First-principles data

formula  symmetry  system  method  remark  result
Y2CuAl3  Cm  -  GGA-PBEsol  without LO-TO splitting  highest optical phonon frequency at Γ 354 cm⁻¹
Hf4AuZnC2  P-6m2  B substituting for C, 1 in 8  v2-sregTM  -  density of states N(E) averaged over approximately E$_{F}$ ± 0.4 eV 0.620 states/eV per atom
HfZrRh$_{2}$Cu$_{2}$Zn$_{2}$  No. 21  -  r²SCAN  -  density of states N(E) averaged over approximately E$_{F}$ ± 0.4 eV 0.507 states/eV per atom; excess enthalpy over a mechanical mixture of I$\bar{4}$m2 HfRhCuZn and I$\bar{4}$m2 ZrRhCuZn 0.402 meV per atom
Pd$_{6}$InSb  No. 187  -  r²SCAN  -  ΔE$_{f}$ -0.44 eV/atom
(010)-oriented FeGeOS surface  No. 19  3.6 Å thick film  LDA  -  conduction band minimum below the vacuum level 4.50 eV
TiNb$_{8}$  No. 139  Mo$_{\mathrm{Nb}}$ (next to 6 Nb and 2 Ti), 1 in every 24 substituted  HSE06  -  density of states N(E) averaged over approximately E$_{F}$ ± 0.4 eV 1.127 states/eV per atom
Cu3Au-type PdCu$_{3}$  -  Pt$_{\mathrm{Cu}}$, 1 in every 24 substituted  PET-OMat-S (machine-learned potential)  -  energy of substitution -0.10 eV
Mg6CoSn2  P-62m  neutral Sn-on-Mg antisite (8-fold site), 27-atom cell, from the pure elements  GGA-PBEsol  doubtful: a label or description may not fit the structure that was computed  formation energy E$_{f}$ -0.51 eV
(110)-oriented Hf$_{4}$FeSi surface  No. 124  9.0 Å thick film  GGA-PBEsol  -  workfunction 3.29 eV
Bi$_{5}$SbS$_{3}$Te$_{6}$  -  2D sheet  WC  doubtful  conduction band minimum below the vacuum level 4.51 eV
MnPt7  I4/mmm  Mg substituting for Mn, 1 in 4  r²SCAN  -  density of states N(E) averaged over approximately E$_{F}$ ± 0.4 eV 0.981 states/eV per atom; DOS spin polarization near E$_{F}$ -0.76 %; max. atomic spin moment m$_{s}$ 4.287 μ_B
FrAgSnCl$_{4}$F$_{2}$  No. 5  -  GGA-PBEsol  -  polycrystalline transverse sound velocity 1.011 km s⁻¹; elastic Debye temperature θ$_{D}$ 109.2 K